| crystal | system | method | nearest-neighbour distance dNN of Rh (neighbour: Te), charge 0 [angstrom] | off-centre displacement of the Rh atom at charge 0 [angstrom] |
|---|---|---|---|---|
| alpha-Bi2Te3 | Rh replacing Bi | HSE06 | 2.67 | 0.36 |